CdGaSbTe (R3m) by r2SCAN+rVV10 -> theoretical band gap 0.3 eV
Zr4ON3 (Cmmm) by r2SCAN, with a whole hole -> X-ray absorption cross section at the first maximum of the nitrogen K edge in the full-core-hole approximation 1.589 Mb, photon energy of the first N K-edge NEXAFS peak (FCH) 400.05 eV, N K-edge energy at the first inflection point (full core hole) 397.8 eV, N K-edge XAS energy at maximum intensity, E_max (FCH) 400.0 eV
WMn2B4 (Immm) by PBEsol -> shear modulus μ 216 GPa, Young modulus 529 GPa
Hg4ZnSe5 (R3m), (11-20) facet by r2SCAN -> ionization potential 5.6 eV
HfTa3C4 (Cmmm), wavelength: 633, thickness: 10 by PBEsol -> b* 17, chroma √(a*² + b*²) 20, solar-weighted absorptance of a planar surface 38 %, T_vis (daylight, 10 nm thick film) 52 %, bandwidth of hyperbolic dispersion 0.00 eV, polarised reflectance contrast ΔR at 633 nm 2 points
BeZnSi2P4 (I-4), temperature: 600, bands: hse06, carriers: holes, doping: 19 by strained cells' stresses (r2SCAN) -> input longitudinal modulus for the AMSET calculation 186 GPa
Sc3SiS2 (Immm) by r2SCAN -> volume 19 Å³ per atom
RbScPo2 (R-3m) by HSE06 -> E_f -1.2 eV atom⁻¹
monoclinic Gd2MoO6 by r2SCAN+U -> thermal-conductivity-weighted median phonon mean free path Λ50 at room temperature (Boltzmann transport, r2SCAN with Hubbard U) 26.2 nm, four-phonon contribution to the total scattering rate of heat-carrying phonons at room temperature (BTE, r2SCAN+U) 5.0 %
ErMgTl (P-62m) by r2SCAN -> density 8.92 g/cm³, energy above the convex hull of competing phases -116 meV per atom, D(EF) 0.11 per eV per atom
Cu4TiTe4 (I-42m) by HSE06 -> theoretical Eg^dir 1.84 eV
Mg4CdSe5 (P3m1) by derived from AMSET without the carriers' screening of phonons (r2SCAN's bands fitted to HSE06's, with spin-orbit coupling), and from the phonons' Boltzmann equation (r2SCAN+rVV10) -> n-type zT_max at 600 K with κ_lat extrapolated from 300 K 0.032
AgZn2InS4 (I-42m) by r2SCAN -> density 4.56 g/cm³, energy above the convex hull of competing phases 18 meV per atom, cohesive energy Ec 3.25 eV atom⁻¹
HfV2O6 (Pbcn), temperature: 300 by Boltzmann equation in the hybrid HSE06 (remark: without scattering by spins) -> κl,avg (HSE06, T = 300 K) 3.14 W/m·K, lattice contribution to the thermal conductivity at room temperature, minimized over direction (Boltzmann equation, HSE06 hybrid functional) 2.85 W/m·K, highest-to-lowest directional ratio of lattice thermal conductivity κl at room temperature obtained by solving the BTE with HSE06 1.26
Ba3La4O9 (R3) by PBE0 (remark: without LO-TO splitting) -> highest phonon wavenumber at q = 0 (without LO–TO splitting) 601 1/cm
IrCu2Al7 (P4/mnc) by r2SCAN -> E_f -0.4 eV atom⁻¹